DFT results

ZrNiBi (F-43m) by r2SCAN + Boltzmann transport with electron-phonon scattering (remark: this method missed its lab check) => intrinsic (phonon-limited) resistivity ρ at 295 K 52.9 uOhm cm, phonon-limited electron mean free path at 295 K, calculated as ρλ divided by the phonon-limited resistivity 2.43 nm
amorphous phase of In-Ga-Zn-O with 1:3:6 cation stoichiometry, Ga atom (neighbours O at 1.83, 1.84 and 1.92 Å; nearest metal Ga at 2.95 Å; 1.56 Å from the defect) with the most spin in its sphere at an O vacancy (charge +1; the missing O was bonded to 2 Ga and 1 Zn; nearest metals Ga at 1.5 Å, Ga at 1.6 Å, Zn at 3.0 Å, Zn at 3.1 Å and Zn at 3.5 Å) by DFT (r2SCAN) (remark: a learned potential made the glass; this form is never the stable one in HSE06) => site-projected s spin magnetisation (PAW sphere) 0.077 electrons, p component of the local spin magnetization in the PAW sphere 0.084 electrons, d-projected spin population within the atomic PAW sphere 0.010 electrons
an extra O atom in amorphous Ta2N, in one cell, at the highest saddle of the easiest endless path, with nearby atoms Ta 1.98, Ta 1.99, Ta 2.20 Å away, without zero-point energy by RPBE on rescaled r2SCAN geometries (remark: not checked against measurements; the glass itself settled at a site, which makes this unsure; for H in metallic glasses such barriers are mostly above the measured ones; a learned potential made the glass) => diffusion activation energy ED 1.70 eV
monoclinic HfO2, H–vacancy complex (H(i)–V(O)), charge -2, spin 1/2, on the O site with 4 Hf at a mean 2.20 Å, about C1 symmetry, nucleus: Hf with 6 O at 2.09 to 2.27 Å, with the most spin by hybrid DFT (HSE06) (remark: hardly checked against measurements for such a metal; the orbital term is left out, and may be large; the isotropic part lacks core polarization) => isotropic component of the ¹⁷⁷Hf hyperfine tensor -19.3 MHz, dipolar ¹⁷⁷Hf hyperfine coupling constant T (A∥ = a_iso + 2T) -5.61 MHz
clean Pt(111), ordered monolayer of the thiol C4H10S (R-SH → RS* + ½ H2, R = butyl), 3.75 molecules/nm², 1 per cell by rev-vdW-DF2 (remark: this kind of calculation missed its lab check; such tilts were far too large) => tilt angle of the tails relative to the surface normal 52 degrees
wurtzite AlN with Ca on 16.7% of the cation sites and Ti on 16.7% of the cation sites, (0001) film at +3% biaxial strain, one quasi-random Al32Ca8Ti8N48 cell by r2SCAN+rVV10 => effective coordination number of N 3.5, mean N bond length 1.941 Å
(50-52) twin boundary in WC-type WC by DFT (r2SCAN) (remark: not checked against measurements) => grain-boundary energy γGB 3.599 J m⁻², V_exc per unit area 0.16 Å
amorphous InGaZnO4, O atom (bonded to 1 In, 1 Ga and 2 Zn at 1.89 to 2.34 Å), quenched structure 2, no defects by LAK on r2SCAN geometries (remark: such values missed their lab check; a learned potential made the glass) => oxygen-17 quadrupolar coupling C_Q 3.50 MHz